Calculated properties

Formula	Case	Theory	Result
gaseous Ga(O2CH)2	name: bis(formato)gallium	ωB97M-V//ωB97X-D3(BJ)	Ga 4s component of the MO emptied upon vertical ionization 40 %; O 2p component of the MO emptied upon vertical ionization 25 %; Ga 4p component of the MO emptied upon vertical ionization 25 %; fraction of the vertically ionized orbital outside the occupied free-atom shells 5 %; RMS radius of the orbital vacated by vertical ionization 1.8 Å
gaseous GaMe(OtBu)	name: (tert-butoxo)(methyl)gallium	ωB97M-V//ωB97X-D3(BJ)	Ga 4s component of the MO emptied upon vertical ionization 30 %; Ga 4p component of the MO emptied upon vertical ionization 27 %; C 2p component of the MO emptied upon vertical ionization 18 %; O 2p component of the MO emptied upon vertical ionization 12 %; fraction of the vertically ionized orbital outside the occupied free-atom shells 7 %; RMS radius of the orbital vacated by vertical ionization 1.9 Å